Simulation summary

tetragonal HfSi2Zr2 (100) in P4/mbm, terminated by a half-occupied layer of Hf, with Si beneath by DFT (r2SCAN) → average surface stress (f_xx + f_yy)/2 (positive in tension) 1.6 N/m
Ce2WC2 in P42/mnm, (001) surface, ending in 2 Ce over C by DFT (r2SCAN) → average surface stress (f_xx + f_yy)/2 (positive in tension) 1.5 N/m
orthorhombic CoGdSi2 (110) in Cmcm, Gd-terminated, with Si beneath by DFT (r2SCAN) → average surface stress (f_xx + f_yy)/2 (positive in tension) 0.8 N/m
tetragonal AgBaMg2Pt (110) in I4mm, terminated by a half-occupied layer of Mg, with BaPtAg beneath by DFT (r2SCAN) → average surface stress (f_xx + f_yy)/2 (positive in tension) 0.6 N/m
tetragonal In3Rh (001) in P4_2/mnm, In-terminated, with RhIn beneath by DFT (r2SCAN) → average surface stress (f_xx + f_yy)/2 (positive in tension) 0.2 N/m
orthorhombic PdSn4 (110) in Ccce, Sn-terminated, with Sn and Pd beneath by DFT (r2SCAN) → average surface stress (f_xx + f_yy)/2 (positive in tension) -0.1 N/m
tetragonal B2FeTa2 (100) in P4/mbm, terminated by a half-occupied layer of Fe, with B beneath by DFT (r2SCAN) → average surface stress (f_xx + f_yy)/2 (positive in tension) 2.8 N/m
LiNbO3-type zinc metatitanate (11-20) in R3c, terminated by a half-occupied layer of O, with a half-occupied layer of O and O beneath by DFT (r2SCAN) → average surface stress (f_xx + f_yy)/2 (positive in tension) 3.7 N/m
cubic Ga3InSb4 (100) in P-43m, terminated by a half-occupied layer of Ga, with 2 Sb beneath by r2SCAN+rVV10 → average surface stress (f_xx + f_yy)/2 (positive in tension) 0.3 N/m
monoclinic Bi2Li8O10Pd (20-5) in C2/m, Bi2Li8O10Pd-terminated, with Bi2Li8O10Pd beneath by DFT (r2SCAN) → average surface stress (f_xx + f_yy)/2 (positive in tension) 1.4 N/m
orthorhombic B4VY (100) in Pbam, terminated by B (out of YVB2), with B, YVB (out of YVB2) and B beneath by DFT (r2SCAN) → average surface stress (f_xx + f_yy)/2 (positive in tension) 0.3 N/m
Pd4S in P-421c, (001) surface, ending in half a plane of S over 2 Pd by DFT (r2SCAN) → average surface stress (f_xx + f_yy)/2 (positive in tension) 1.3 N/m